Relaxed structures from a DFT study of these cases:
- an O vacancy with added 2 H near the interface of Hf0.5Zr0.5O2/SiO2 on Si(001)
- an O vacancy near the interface of Hf0.5Zr0.5O2/SiO2 on Si(001)

They can include metastable forms and reference structures, such as a clean host or a free molecule. Learned potentials proposed many of the starting structures, and made any amorphous part.

A periodic cell (H6Hf17O129Si122Zr16, charge +4), relaxed in r2SCAN:
290
Lattice="10.8885 0 0 0 10.8885 0 1.0861 -0.355 38.0228" pbc="T T T"
O 2.84 2.773 0.199
O 8.304 8.138 0.218
Si 4.029 3.885 0.308
Si 9.445 9.295 0.269
Si 1.996 7.07 0.389
Si 4.09 9.415 0.394
Si 1.584 1.77 0.469
Si 7.176 7.003 0.494
Si 7.503 1.82 0.582
Si 9.178 3.607 0.606
Si 2.831 0.077 1.629
Si 0.236 8.18 1.563
Si 8.482 0.053 1.742
Si 5.674 2.811 1.683
Si 5.619 8.242 1.748
Si 8.302 5.415 1.798
Si 3.029 5.499 1.753
Si 0.085 2.814 1.893
Si 4.266 1.41 2.978
Si 9.773 6.827 2.987
Si 1.523 9.569 2.999
Si 7.025 9.608 3.043
Si 1.555 4.202 3.08
Si 4.34 6.852 3.132
Si 9.775 1.333 3.212
Si 6.923 4.146 3.164
Si 5.628 0.069 4.396
Si 2.925 2.775 4.39
Si 2.906 8.236 4.401
Si 8.398 8.202 4.374
Si 0.257 -0.014 4.508
Si 8.342 2.752 4.462
Si 0.202 5.535 4.453
Si 5.642 5.51 4.545
Si 1.602 1.414 5.788
Si 6.973 1.405 5.782
Si 4.248 4.124 5.797
Si 9.73 4.138 5.777
Si 1.56 6.891 5.778
Si 7.054 6.879 5.8
Si 9.729 9.535 5.786
Si 4.281 9.59 5.76
Si 8.361 0.039 7.114
Si 0.213 2.776 7.139
Si 5.629 2.774 7.148
Si 2.906 5.516 7.136
Si 5.66 8.238 7.141
Si 2.95 0.065 7.169
Si 8.39 5.498 7.173
Si 11.088 8.207 7.17
Si 4.307 1.426 8.525
Si 9.712 1.406 8.46
Si 6.995 4.13 8.486
Si 1.563 4.162 8.485
Si 4.29 6.857 8.476
Si 9.743 6.858 8.533
Si 1.564 9.581 8.49
Si 7.023 9.596 8.493
Si 11.056 0.04 9.83
Si 2.949 2.835 9.848
Si 8.344 2.75 9.843
Si 2.949 8.233 9.846
Si 5.695 0.074 9.873
Si 5.639 5.49 9.853
Si 11.104 5.492 9.884
Si 8.367 8.234 9.875
Si 1.553 1.439 11.08
Si 9.69 4.12 11.166
Si 1.597 6.872 11.199
Si 6.983 6.865 11.187
Si 4.347 9.584 11.18
Si 9.7 9.606 11.249
Si 7.023 1.419 11.278
Si 4.319 4.15 11.269
Si 2.978 0.155 12.403
Si 11.052 2.715 12.459
Si 8.335 5.494 12.526
Si 11.115 8.237 12.54
Si 2.971 5.564 12.6
Si 5.672 8.218 12.603
Si 8.33 0.037 12.69
Si 5.68 2.783 12.671
Si 1.525 4.119 13.714
Si 1.675 9.658 13.706
Si 9.723 6.859 13.832
Si 4.278 1.379 13.952
Si 9.766 1.394 13.957
Si 7.032 4.185 14.011
Si 4.283 6.937 14.035
Si 6.967 9.553 14.085
Si 0.575 0.247 15.131
Si 2.614 2.602 15.085
Si 10.932 5.289 15.055
Si 8.738 3.077 15.226
Si 3.288 8.781 15.154
Si 5.082 10.441 15.237
Si 5.895 5.812 15.34
Si 8.227 7.921 15.3
O 1.565 1.459 15.598
O 9.856 4.195 15.704
O 7.089 6.846 15.778
H 0.802 5.968 16.13
O 2.998 3.418 16.442
O 11.248 10.294 16.526
H 5.382 -0.056 16.645
O 8.157 2.405 16.601
O 2.46 8.554 16.585
O 9.046 8.297 16.681
O 5.215 5.369 16.753
Si 1.366 9.396 17.436
Si 2.526 3.533 17.979
O 9.955 6.152 18.001
Si 9.779 7.757 18.003
Si 7.921 2.895 18.114
O 1.064 4.273 18.104
O 6.47 3.591 18.209
Si 5.304 4.726 18.221
O 11.245 8.41 18.256
O 2.208 10.308 18.471
O 2.384 2.068 18.624
O 9.261 3.704 18.593
O 3.81 4.253 18.679
Si 10.504 4.772 18.654
O 7.816 1.607 19.081
O 8.846 8.229 19.286
Si 2.062 0.72 19.407
O 5.813 5.756 19.365
O 11.37 0.763 19.846
O 6.498 10.261 19.892
Si 7.431 0.608 20.244
O 10.698 5.028 20.253
O 9.038 -0.173 20.432
O 2.948 0.591 20.739
Si 8.964 9.021 20.66
Si 6.293 5.409 20.877
Si 10.339 0.79 21.036
O 7.723 4.665 20.972
H 11.147 8.205 20.962
O 3.898 8.26 21.046
Hf 5.698 8.969 21.258
O 10.354 8.569 21.402
O 3.013 5.769 21.523
O 9.911 2.234 21.568
Zr 9.556 4.271 21.598
O 5.247 4.368 21.585
O 6.292 6.874 21.591
O 7.208 1.242 21.682
O 7.856 8.843 21.79
H 9.74 6.953 21.96
O 2.847 3.168 22.144
Si 3.085 7.3 22.06
Si 3.763 4.492 22.181
O 1.59 7.882 22.213
O 10.7 0.034 22.412
O 9.28 6.31 22.53
O 5.072 10.533 22.53
Hf 3.21 1.075 22.609
O 10.857 4.351 23.236
Zr 7.298 7.41 23.417
Zr 0.836 9.343 23.396
O 1.462 1.746 23.506
O 3.822 7.314 23.537
O 2.609 10.174 23.519
Hf 6.561 0.99 23.572
O 4.731 1.917 23.743
O 3.697 4.723 23.823
Hf 10.374 1.572 24.026
O 8.427 2.385 23.971
O 6.809 5.423 23.966
Hf 1.793 3.718 24.198
Zr 4.679 9.204 24.212
Zr 10.377 6.078 24.418
O 6.862 10.182 24.558
O 8.84 7.601 24.786
O 11.472 7.896 24.751
O 10.555 -0.213 24.935
O 5.927 7.733 24.919
Hf 4.998 5.892 25.04
O 1.269 5.469 25.242
Zr 7.552 3.855 25.255
O 11.071 2.808 25.417
O 4.547 -0.04 25.525
O 6.629 1.68 25.575
O 9.095 5.191 25.581
O 5.507 3.99 25.715
O 2.691 2.947 25.837
O 3.295 8.603 25.832
Zr 4.572 2.217 25.877
Hf 1.91 7.179 26.273
O 3.628 5.968 26.506
Zr 6.621 -0.209 26.66
O 6.718 6.058 26.651
Hf 8.442 7.194 26.709
O 8.485 9.32 26.944
O 1.797 0.63 26.976
Hf 10.366 10.201 26.951
Zr 3.27 10.205 27.097
O 7.771 3.581 27.222
O 1.171 9.025 27.153
O 10.033 1.236 27.289
Hf 1.032 2.458 27.294
O 10.374 6.896 27.321
O 4.741 1.099 27.595
O 5.489 9.318 27.616
O 7.314 0.952 28.234
O 10.398 3.785 28.224
O 2.031 6.828 28.294
O 2.29 3.636 28.387
Zr 6.629 4.957 28.375
Hf 8.856 2.351 28.5
O 4.978 3.759 28.59
Zr 3.481 5.353 28.594
O 8.315 6.131 28.697
Hf 10.171 5.643 28.996
O 5.229 6.476 29.023
O 10.544 10.034 29.047
O 2.968 9.585 29.081
Zr 1.087 8.504 29.201
Zr 5.655 1.759 29.38
O 0.924 1.735 29.474
Hf 5.582 8.497 29.49
O 7.346 3.327 29.637
O 5.426 -0.262 30.046
O 3.713 1.527 30.058
O 11.033 7.021 30.198
Hf 2.316 2.924 30.348
O 7.31 8.325 30.312
O 9.267 1.759 30.407
O 2.787 5.055 30.427
Zr 10.855 0.394 30.732
Hf 3.57 10.451 30.799
O 9.644 4.589 30.861
O 4.404 8.543 31.092
O 1.094 9.37 31.072
O 5.881 2.447 31.44
Zr 7.953 3.169 31.621
O 1.931 0.875 31.793
O 1.073 3.638 31.868
Si 7.695 8.417 31.892
O 3.549 3.403 32.137
Si 10.61 4.474 32.147
O 7.077 4.921 32.138
O 9.175 7.877 32.133
Hf 11.155 7.875 32.286
O 2.408 7.218 32.371
O 7.466 9.933 32.395
O 9.901 0.008 32.455
Zr 2.561 5.183 32.6
Si 4.828 2.592 32.661
O 11.221 5.837 32.733
O 6.535 7.568 32.738
O 7.855 1.645 32.835
O 3.185 9.855 32.915
Si 8.415 0.16 33.095
O 4.209 1.132 33.052
O 4.734 5.962 33.06
Hf 4.052 7.965 33.115
Si 2.7 0.49 33.205
O 9.739 3.6 33.23
Si 6.392 5.95 33.152
O 5.425 3.327 33.985
O 11.161 8.726 34.047
O 1.864 0.788 34.508
O 2.406 5.206 34.548
O 7.178 5.855 34.575
O 8.227 -0.008 34.712
Si 9.953 3.435 34.898
O 3.386 7.616 34.954
O 11.49 2.921 35.224
O 9.233 7.473 35.332
O 8.781 2.465 35.393
O 9.583 4.907 35.437
O 3.466 2.554 35.467
Si 5.099 2.799 35.507
Si 10.721 8.146 35.482
O 6.175 1.562 35.645
Si 1.929 1.992 35.604
Si 8.447 6.076 35.574
Si 2.405 6.463 35.573
Si 7.783 1.208 35.689
O 11.786 6.988 35.852
O 5.44 3.822 36.732
O 10.784 9.251 36.699
O 2.838 5.892 37.032
O 1.835 1.311 37.068
O 7.807 6.049 37.068
O 8.116 0.768 37.199
H 5.811 9.626 37.198
H 10.775 3.688 37.317
O 4.093 7.916 37.969

A periodic cell (H6Hf17O129Si122Zr16, charge +4), relaxed in r2SCAN:
290
Lattice="10.8885 0 0 0 10.8885 0 1.0861 -0.355 38.0228" pbc="T T T"
O 2.862 2.779 0.185
O 8.321 8.144 0.215
Si 4.058 3.882 0.301
Si 9.47 9.29 0.283
Si 2.023 7.075 0.394
Si 4.109 9.429 0.415
Si 1.615 1.766 0.455
Si 7.2 6.999 0.483
Si 7.524 1.808 0.586
Si 9.19 3.598 0.612
Si 2.841 0.081 1.646
Si 0.248 8.166 1.575
Si 5.686 2.796 1.682
Si 5.635 8.229 1.748
Si 8.493 0.041 1.753
Si 8.31 5.409 1.8
Si 3.044 5.49 1.752
Si 0.102 2.797 1.883
Si 4.271 1.411 2.995
Si 9.775 6.819 3.001
Si 1.526 9.565 3.009
Si 1.56 4.194 3.08
Si 4.345 6.846 3.137
Si 7.028 9.599 3.054
Si 9.783 1.33 3.216
Si 6.926 4.139 3.165
Si 5.625 0.057 4.408
Si 2.92 2.771 4.404
Si 2.905 8.226 4.409
Si 8.393 8.191 4.391
Si 0.251 -0.024 4.519
Si 8.34 2.743 4.467
Si 0.2 5.52 4.462
Si 5.637 5.498 4.551
Si 1.589 1.407 5.802
Si 6.965 1.401 5.793
Si 4.237 4.122 5.812
Si 9.717 4.129 5.79
Si 1.551 6.884 5.788
Si 7.039 6.869 5.815
Si 9.718 9.531 5.803
Si 4.269 9.582 5.775
Si 8.343 0.031 7.133
Si 2.93 0.052 7.185
Si 5.612 2.764 7.162
Si 11.08 2.761 7.158
Si 2.888 5.509 7.155
Si 8.369 5.484 7.189
Si 5.639 8.225 7.16
Si 11.073 8.195 7.184
Si 4.28 1.42 8.538
Si 9.685 1.399 8.49
Si 6.968 4.121 8.509
Si 1.534 4.154 8.499
Si 9.717 6.848 8.546
Si 4.261 6.853 8.505
Si 1.537 9.572 8.513
Si 6.996 9.588 8.509
Si 11.023 0.023 9.861
Si 5.659 0.063 9.888
Si 8.308 2.74 9.878
Si 2.913 2.821 9.863
Si 5.606 5.479 9.881
Si 11.067 5.476 9.901
Si 2.91 8.224 9.883
Si 8.336 8.221 9.889
Si 1.514 1.433 11.105
Si 9.648 4.121 11.2
Si 1.542 6.857 11.227
Si 6.95 6.861 11.21
Si 4.308 9.587 11.208
Si 6.975 1.401 11.306
Si 4.271 4.139 11.289
Si 9.658 9.584 11.279
Si 2.933 0.153 12.44
Si 11.002 2.702 12.488
Si 2.913 5.545 12.624
Si 8.296 5.503 12.57
Si 5.634 8.214 12.624
Si 11.052 8.203 12.587
Si 8.274 0.005 12.716
Si 5.622 2.768 12.692
Si 1.622 9.635 13.717
Si 1.459 4.111 13.754
Si 9.657 6.854 13.932
Si 4.221 1.385 14.001
Si 9.704 1.369 13.971
Si 6.968 4.183 14.018
Si 4.226 6.939 14.033
Si 6.919 9.527 14.137
Si 0.501 0.199 15.144
Si 2.522 2.583 15.132
Si 10.857 5.247 15.124
Si 8.648 3.044 15.229
Si 3.24 8.778 15.173
Si 5.802 5.793 15.346
Si 5.03 10.436 15.264
Si 8.14 7.898 15.425
O 1.492 1.409 15.594
O 9.773 4.138 15.739
O 6.986 6.81 15.854
H 0.723 5.89 16.222
O 2.788 3.37 16.531
O 11.185 10.253 16.541
O 7.997 2.349 16.569
O 2.428 8.55 16.606
H 5.324 -0.079 16.678
O 5.019 5.305 16.699
O 8.895 8.29 16.837
Si 1.313 9.366 17.46
Si 7.667 2.821 18.064
Si 2.282 3.479 18.059
O 9.827 6.145 18.075
Si 9.715 7.754 18.127
O 6.201 3.501 18.17
O 0.806 4.189 18.19
Si 5.063 4.667 18.169
O 11.211 8.353 18.241
O 2.148 10.29 18.497
O 8.88 3.812 18.558
O 2.128 2.035 18.738
O 3.581 4.245 18.709
Si 10.261 4.734 18.741
O 7.572 1.548 19.042
O 5.63 5.733 19.271
Si 1.963 0.641 19.507
O 8.898 8.205 19.483
H 7.931 4.543 19.862
O 6.233 10.287 19.974
O 11.335 0.495 20.091
Si 7.262 0.573 20.259
O 10.371 4.934 20.338
O 8.86 -0.156 20.463
O 2.966 0.596 20.763
O 7.59 4.696 20.773
Si 6.083 5.423 20.787
Si 8.936 9.055 20.844
O 9.664 2.354 20.995
Si 10.138 0.847 21.066
Hf 5.441 8.874 21.242
O 3.563 8.248 21.358
O 5.159 4.282 21.478
O 6.106 6.838 21.548
O 2.938 5.698 21.604
O 7.101 1.26 21.708
H 9.606 6.677 21.66
O 10.237 8.872 21.721
O 7.616 8.851 21.754
Zr 9.517 4.106 21.897
O 2.744 3.093 22.171
Si 3.7 4.385 22.151
Si 2.798 7.166 22.301
O 9.174 6.267 22.429
O 10.363 0.442 22.61
O 1.224 7.42 22.619
O 4.893 10.461 22.553
Hf 3.094 0.994 22.664
O 11.091 4.463 23.101
Zr 11.395 9.401 23.35
O 2.34 10.083 23.342
Zr 7.271 7.47 23.375
Hf 6.334 0.776 23.468
O 4.691 1.93 23.643
O 1.42 1.742 23.722
O 3.612 7.195 23.746
O 8.871 2.896 23.804
O 3.79 4.6 23.791
O 6.874 5.436 23.832
Zr 10.678 6.357 24.068
Zr 4.569 9.099 24.25
Hf 1.847 3.751 24.251
Hf 10.428 1.61 24.437
O 6.711 9.949 24.499
O 8.902 7.74 24.602
O 5.86 7.624 24.858
Hf 4.999 5.797 24.981
O 11.469 8.06 24.95
O 10.556 10.555 24.951
O 1.39 5.598 25.129
Zr 7.791 4.11 25.155
O 4.308 0.051 25.33
O 6.794 1.499 25.35
O 9.377 5.42 25.393
O 11.209 3.092 25.543
O 5.708 3.966 25.662
Zr 4.707 2.212 25.785
O 2.833 2.948 25.89
O 3.407 8.619 25.961
Hf 1.984 7.2 26.311
O 3.72 5.912 26.503
O 7.023 6.029 26.487
Hf 8.773 7.114 26.544
Zr 6.988 10.534 26.563
O 1.659 0.626 26.928
O 8.692 9.311 26.875
O 10.012 1.316 26.961
Hf 10.603 10.254 26.972
O 7.981 3.615 27.098
Zr 3.299 10.33 27.061
O 1.336 9.059 27.228
Hf 1.187 2.566 27.339
O 10.648 6.89 27.407
O 4.697 1.163 27.529
O 5.703 9.395 27.521
O 7.385 0.992 28.113
O 10.514 3.787 28.25
Zr 6.806 4.981 28.236
Hf 8.958 2.344 28.404
O 2.411 3.731 28.421
O 2.294 6.937 28.354
O 5.137 3.811 28.514
Zr 3.667 5.414 28.613
O 8.473 6.152 28.617
O 5.445 6.531 28.901
Hf 10.293 5.644 29.039
O 10.649 10.11 29.046
O 3.061 9.719 29.086
Zr 1.226 8.523 29.241
Zr 5.745 1.814 29.265
O 1.046 1.777 29.429
Hf 5.745 8.547 29.413
O 7.482 3.354 29.531
O 5.587 -0.209 29.963
O 3.845 1.587 30.03
O 11.19 7.01 30.225
O 9.369 1.772 30.325
O 7.441 8.355 30.279
Hf 2.439 2.961 30.356
O 3.007 5.064 30.454
Zr 10.969 0.435 30.729
Hf 3.77 10.512 30.776
O 9.727 4.621 30.881
O 4.558 8.574 31.02
O 1.128 9.394 31.095
O 5.969 2.52 31.358
Zr 8.047 3.189 31.545
O 2.052 0.906 31.749
O 1.165 3.689 31.828
Si 7.798 8.436 31.867
O 7.184 4.932 32.107
O 9.271 7.885 32.118
O 3.615 3.385 32.177
Si 10.698 4.5 32.164
O 2.512 7.237 32.336
Hf 11.246 7.892 32.303
O 9.988 0.074 32.436
O 7.564 9.951 32.365
Si 4.945 2.603 32.617
Zr 2.664 5.2 32.598
O 6.633 7.58 32.699
O 7.919 1.673 32.77
O 11.315 5.853 32.768
O 3.294 9.863 32.865
O 4.35 1.111 32.961
O 4.838 5.971 33.026
Si 8.494 0.199 33.061
Si 6.496 5.961 33.118
Hf 4.162 7.979 33.066
Si 2.819 0.502 33.158
O 9.839 3.595 33.223
O 5.528 3.319 33.959
O 11.228 8.771 34.052
O 1.978 0.8 34.457
O 2.523 5.229 34.542
O 7.277 5.868 34.543
O 8.299 0.023 34.674
Si 10.038 3.437 34.892
O 3.505 7.635 34.913
O 11.577 2.919 35.208
O 9.325 7.474 35.328
O 8.857 2.474 35.382
O 3.552 2.551 35.434
O 9.67 4.911 35.427
Si 5.181 2.805 35.485
Si 10.804 8.168 35.483
O 6.252 1.568 35.632
Si 2.016 1.988 35.575
Si 8.532 6.08 35.562
Si 2.517 6.495 35.555
Si 7.859 1.218 35.676
O 11.898 7.028 35.821
O 5.495 3.818 36.727
O 10.84 9.252 36.718
O 1.904 1.295 37.032
O 2.919 5.915 37.018
O 7.867 6.047 37.044
O 8.183 0.764 37.183
H 5.829 9.648 37.222
H 10.78 3.666 37.315
O 4.101 7.941 37.988

A periodic cell (H6Hf17O129Si122Zr16, charge +4), relaxed in r2SCAN:
290
Lattice="10.8885 0 0 0 10.8885 0 1.0861 -0.355 38.0228" pbc="T T T"
O 2.87 2.776 0.181
O 8.33 8.142 0.212
Si 4.063 3.883 0.304
Si 9.476 9.292 0.285
Si 2.029 7.076 0.395
Si 4.117 9.426 0.415
Si 1.621 1.766 0.457
Si 7.205 7.002 0.487
Si 7.528 1.809 0.589
Si 9.195 3.596 0.613
Si 2.848 0.08 1.644
Si 0.256 8.167 1.573
Si 5.692 2.798 1.683
Si 8.499 0.042 1.753
Si 8.316 5.408 1.798
Si 3.049 5.491 1.751
Si 5.642 8.229 1.75
Si 0.109 2.798 1.883
Si 4.279 1.409 2.994
Si 9.784 6.818 2.999
Si 1.536 9.564 3.008
Si 1.568 4.193 3.08
Si 4.354 6.844 3.137
Si 7.037 9.598 3.055
Si 9.792 1.328 3.216
Si 6.935 4.138 3.166
Si 5.634 0.056 4.407
Si 2.93 2.769 4.401
Si 2.914 8.224 4.408
Si 8.403 8.189 4.388
Si 0.261 -0.026 4.516
Si 8.35 2.742 4.466
Si 0.209 5.519 4.46
Si 5.647 5.497 4.55
Si 1.601 1.404 5.8
Si 6.976 1.397 5.792
Si 4.248 4.118 5.809
Si 9.729 4.126 5.789
Si 1.562 6.881 5.787
Si 7.052 6.867 5.813
Si 9.73 9.527 5.801
Si 4.281 9.579 5.773
Si 8.355 0.027 7.129
Si 2.9 5.505 7.15
Si 2.942 0.049 7.182
Si 0.205 2.757 7.153
Si 5.624 2.761 7.158
Si 8.382 5.481 7.185
Si 5.651 8.221 7.155
Si 11.085 8.192 7.181
Si 4.295 1.415 8.535
Si 9.7 1.394 8.485
Si 1.55 4.148 8.496
Si 6.982 4.116 8.505
Si 4.275 6.847 8.499
Si 9.731 6.844 8.544
Si 1.551 9.568 8.51
Si 7.012 9.583 8.506
Si 11.037 0.019 9.855
Si 5.675 0.058 9.881
Si 8.323 2.734 9.868
Si 2.929 2.817 9.859
Si 5.621 5.475 9.874
Si 11.083 5.471 9.893
Si 2.925 8.217 9.874
Si 8.351 8.217 9.886
Si 1.529 1.427 11.1
Si 9.666 4.113 11.191
Si 1.558 6.85 11.221
Si 6.965 6.854 11.205
Si 4.324 9.579 11.199
Si 6.995 1.395 11.298
Si 4.289 4.134 11.285
Si 9.676 9.58 11.276
Si 2.947 0.14 12.426
Si 11.018 2.696 12.479
Si 2.93 5.54 12.617
Si 8.315 5.493 12.555
Si 5.65 8.21 12.614
Si 11.071 8.197 12.578
Si 8.293 0.003 12.712
Si 5.645 2.761 12.681
Si 1.479 4.101 13.748
Si 1.641 9.626 13.717
Si 9.673 6.846 13.919
Si 4.243 1.37 13.979
Si 9.725 1.366 13.972
Si 6.997 4.17 14.011
Si 4.244 6.936 14.025
Si 6.939 9.521 14.129
Si 0.518 0.188 15.139
Si 2.546 2.558 15.103
Si 10.878 5.247 15.108
Si 8.682 3.046 15.232
Si 3.265 8.777 15.169
Si 5.826 5.783 15.317
Si 5.053 10.43 15.253
Si 8.155 7.887 15.409
O 1.512 1.397 15.593
O 9.801 4.146 15.767
O 7.003 6.798 15.847
H 0.741 5.904 16.204
O 2.842 3.336 16.506
O 11.199 10.246 16.541
O 8.052 2.35 16.587
O 2.465 8.568 16.616
H 5.341 -0.076 16.666
O 5.042 5.272 16.664
O 8.911 8.271 16.827
Si 1.328 9.363 17.459
Si 2.334 3.447 18.024
Si 7.705 2.801 18.078
Si 5.094 4.66 18.139
O 9.838 6.135 18.094
Si 9.73 7.757 18.12
O 6.261 3.52 18.18
O 0.863 4.195 18.156
O 11.239 8.318 18.219
O 2.121 10.282 18.53
O 8.944 3.779 18.602
O 2.144 2.026 18.732
O 3.618 4.22 18.686
Si 10.3 4.704 18.655
O 7.581 1.529 19.051
O 5.627 5.748 19.234
Si 1.942 0.646 19.524
O 8.929 8.226 19.471
H 7.929 4.535 19.837
O 6.233 10.275 19.992
O 11.304 0.56 20.09
Si 7.268 0.558 20.275
O 10.507 4.908 20.314
O 8.852 -0.165 20.498
H 11.336 5.33 20.583
O 7.577 4.698 20.737
Si 6.062 5.414 20.747
O 2.938 0.594 20.784
Si 8.952 9.024 20.864
O 9.608 2.405 21.008
Si 10.105 0.902 21.073
Hf 5.445 8.862 21.248
O 3.57 8.225 21.321
O 5.135 4.272 21.433
O 6.077 6.812 21.532
O 2.905 5.681 21.594
O 7.086 1.262 21.715
O 7.621 8.787 21.756
O 10.243 8.885 21.755
Zr 9.348 4.101 22.087
Si 3.69 4.37 22.14
O 2.728 3.086 22.165
Si 2.805 7.167 22.291
O 10.346 0.485 22.614
O 9.055 6.061 22.595
O 1.228 7.403 22.593
O 4.904 10.44 22.568
Hf 3.088 0.978 22.687
O 11.082 4.423 23.039
Zr 7.352 7.304 23.325
O 2.336 10.063 23.326
Zr 11.39 9.402 23.361
Hf 6.319 0.8 23.482
O 4.689 1.949 23.631
O 1.43 1.73 23.747
O 3.63 7.198 23.725
O 8.845 2.929 23.802
O 3.786 4.597 23.777
O 6.772 5.333 23.84
Zr 10.607 6.356 23.969
Hf 1.83 3.768 24.246
Zr 4.602 9.097 24.289
Hf 10.437 1.608 24.432
O 8.882 7.745 24.589
O 6.64 9.999 24.572
O 5.907 7.591 24.788
O 11.426 8.054 24.923
Hf 4.969 5.803 24.98
O 10.556 10.571 24.958
O 1.348 5.602 25.078
Zr 7.741 4.113 25.222
O 4.212 0.085 25.301
O 6.795 1.558 25.346
O 9.356 5.422 25.424
O 11.187 3.106 25.533
O 5.657 3.984 25.742
Zr 4.676 2.22 25.79
O 2.808 2.966 25.889
O 3.385 8.609 25.945
Hf 1.925 7.192 26.289
O 3.664 5.913 26.491
O 7.015 6.018 26.491
Hf 8.777 7.097 26.533
Zr 7 10.558 26.595
O 1.634 0.646 26.939
O 8.69 9.329 26.874
O 9.985 1.336 26.971
Zr 3.262 10.334 27.04
Hf 10.582 10.277 26.985
O 7.955 3.62 27.142
O 1.315 9.075 27.207
Hf 1.165 2.586 27.337
O 10.653 6.899 27.413
O 4.697 1.166 27.52
O 5.701 9.404 27.505
O 7.376 1.012 28.146
O 10.501 3.805 28.254
Zr 6.785 4.996 28.27
O 2.273 6.955 28.342
Hf 8.954 2.357 28.438
O 2.402 3.739 28.413
O 5.12 3.827 28.571
Zr 3.641 5.434 28.604
O 8.465 6.169 28.615
O 5.422 6.551 28.889
Hf 10.282 5.659 29.05
O 3.048 9.723 29.068
O 10.639 10.125 29.052
Zr 1.214 8.533 29.229
Zr 5.728 1.829 29.281
O 1.027 1.796 29.434
Hf 5.727 8.568 29.41
O 7.479 3.375 29.558
O 5.561 -0.204 29.961
O 3.826 1.592 30.028
O 11.18 7.029 30.226
O 7.421 8.365 30.278
O 9.363 1.784 30.351
Hf 2.428 2.979 30.353
O 2.964 5.088 30.443
Zr 10.967 0.446 30.741
Hf 3.738 10.514 30.768
O 9.726 4.632 30.887
O 4.537 8.581 31.015
O 1.14 9.406 31.087
O 5.968 2.514 31.369
Zr 8.042 3.2 31.568
O 2.042 0.918 31.754
O 1.162 3.694 31.842
Si 7.789 8.448 31.865
O 7.173 4.945 32.109
O 9.265 7.901 32.109
O 3.623 3.41 32.156
Si 10.697 4.51 32.171
O 2.505 7.252 32.341
Hf 11.242 7.907 32.302
O 9.983 0.072 32.441
O 7.557 9.964 32.362
Si 4.938 2.617 32.622
Zr 2.661 5.216 32.598
O 6.626 7.594 32.701
O 7.919 1.681 32.787
O 11.31 5.867 32.766
O 3.289 9.878 32.865
O 4.335 1.133 32.974
O 4.83 5.986 33.026
Si 8.489 0.203 33.068
Si 6.488 5.975 33.123
Hf 4.155 7.994 33.071
Si 2.812 0.515 33.163
O 9.832 3.608 33.229
O 5.52 3.335 33.962
O 11.222 8.779 34.052
O 1.969 0.808 34.462
O 2.518 5.237 34.54
O 7.271 5.879 34.545
O 8.295 0.023 34.68
Si 10.034 3.444 34.9
O 3.5 7.643 34.913
O 11.574 2.928 35.21
O 9.321 7.481 35.326
O 8.857 2.476 35.385
O 3.548 2.561 35.434
O 9.662 4.918 35.432
Si 5.177 2.813 35.488
Si 10.799 8.175 35.484
O 6.249 1.575 35.626
Si 2.012 1.996 35.581
Si 8.527 6.089 35.566
Si 2.512 6.502 35.557
Si 7.854 1.222 35.68
O 11.893 7.032 35.817
O 5.497 3.823 36.728
O 10.84 9.257 36.718
O 1.904 1.301 37.035
O 2.916 5.919 37.016
O 7.862 6.056 37.047
O 8.177 0.768 37.185
H 5.839 9.642 37.222
H 10.784 3.663 37.315
O 4.111 7.938 37.985
